Calculated properties

clean W(110), surface W atom (bonded to 10 W, and to 2 C and Ru of the adsorbate; 0.1 Å above the adsorbate-free surface's top heavy atom) beside intact adsorbed (2,4-dimethylpentadienyl)(ethylcyclopentadienyl)ruthenium, surface concentration Γ = 0.88 nm⁻²; r2SCAN ΔSCF on r2SCAN+rVV10 geometries (remark: its lab check passed, but had no case like this; partly dissociated, with a bond stretched by over 18%); core-level W 4f7/2 binding energy (from the Fermi level, calibrated to one measured line): 31.37 eV; core-level W 4f7/2 binding-energy shift (relative to the substrate's own line): -0.02 eV; initial-state part of the W 4f7/2 shift (relative to the substrate's own line): 0.06 eV; final-state (screening) part of the W 4f7/2 shift (relative to the substrate's own line): -0.08 eV